Simulation summary

Crystal  Space group  Case  Functional  Remark  Result
(101) face of alpha-cristobalite SiO2 carrying 4.9 hydroxyls per square nanometre as single silanols  -  surface O atom (bonded to Si, and to Si of the adsorbate; level with the adsorbate-free surface's top heavy atom) beside the adsorbed product of the step O-H* + SiH(NMe2)3 → O-Si(NMe2)3* + H2, adsorbate coverage of 0.61 per nm²  HSE06 ΔSCF on r²SCAN+rVV10 geometries  its lab check passed, but had no case like this; the product may have lower forms  O 1s binding energy (referenced to the vacuum level of the adsorbate-free surface, calibrated to one measured line) 537.47 eV; ΔBE(O 1s) vs. the substrate peak -0.48 eV
Ir  Fm-3m  gold replacing iridium at the intrinsic stacking fault on the (111) plane  DFT (r2SCAN)  not checked against measurements  segregation energy at the site closest to the fault plane (negative = bound) -0.169 eV
rupture of the Si–O bond of the HSQ model compound SiH2(OH)–OSiH3 by the combined action of HF and H3O⁺ in aqueous media  -  associative reaction path, 1 M etchant as a preformed complex, 3 added explicit waters  ωB97M-V/SMD//B3LYP-D4  this method missed its lab check; the change with temperature is unreliable  free energy of activation ΔG_act (80 °C, max. rise from reactants or any prior minimum) 69.1 kJ/mol; decadic logarithm of the Eyring–Polanyi rate per bond in s⁻¹ at 80 °C with the pre-formed etchant complex at 1 mol dm⁻³ 2.7
dissociation of adsorbed CH2CHCCH2 into adsorbed CH2CHCCH and H on Rh(211)  -  -  harmonic transition-state theory on RPBE//rev-vdW-DF2  -  log10 of the forward rate coefficient in s⁻¹ at 200 °C 9.8; log10 of the forward rate coefficient in s⁻¹ at 300 °C 10.4; log10 of the forward rate coefficient in s⁻¹ at 400 °C 10.8; 300 °C reverse rate constant per site at unit coverages, log10(k/s⁻¹) 5.6
CuAl2  I4/mcm  B(i) migration, parallel to [001], where diffusion is fastest, B2H6 and H2 partial pressures of 1 bar each, dilute-solution approximation, ignoring compound formation  r²SCAN + harmonic transition-state theory  not checked against measurements  log10 P (permeability in atoms/m/s, T = 100 °C) 9.4; log10 P (permeability in atoms/m/s, T = 400 °C) 17.5
Ta(CH3O)_ads + H_ads -> Ta_ads + CH3OH_ads on TaSi2(10-12) (Si-terminated)  -  -  rev-vdW-DF2  this method puts whole depositions too far uphill  energy of reaction with all species adsorbed separately 2.19 eV
Rh substituted at the Zr position in non-crystalline Ni50Zr50  -  averaged over sites  PBEsol on r²SCAN geometries  the same calculation in r2SCAN missed its lab check; a learned potential made the glass; only 1 site gave a value; sites were chosen for an easy hop of the host's atom  vacancy-hop activation energy relative to Zr self-diffusion (migration barrier difference minus binding energy) 0.80 eV
SH⁻ formation from Sb(SH)3 by gas-phase DEA with loss of neutral Sb(SH)2  -  -  r²SCAN-D4//ωB97X-D3(BJ)  not checked against measurements  Eth (thermochemical, 0 K) 0.27 eV